Simulation summary

With PBE0-D3(BJ), we obtain for the gas-phase reaction GaMe2(StBu) → GaMe2(SH) + Me2C=CH2 (remark: not checked against measurements) a ΔS‡ (298 K, 1 bar), one step of 39 J/(mol K).

Calculations on cleavage on the (100) plane of CuAl2 (I4/mcm) (C16 structure, a cut that shares one atomic plane's atoms between the two sides, with Al outermost on both sides) with r²SCAN (remark: this cut was chosen for its relaxed work, and a flat one may break fewer bonds) yield a rigid-body separation energy E_sep at a crack opening of 0.15 Å of 0.066 J m⁻², a rigid-body separation energy E_sep at a crack opening of 0.3 Å of 0.250 J m⁻², a rigid-body separation energy E_sep at a crack opening of 0.45 Å of 0.501 J m⁻², a rigid-body separation energy E_sep at a crack opening of 0.6 Å of 0.784 J m⁻², a rigid-body separation energy E_sep at a crack opening of 0.65 Å of 0.880 J m⁻² and a rigid-body separation energy E_sep at a crack opening of 0.8 Å of 1.169 J m⁻².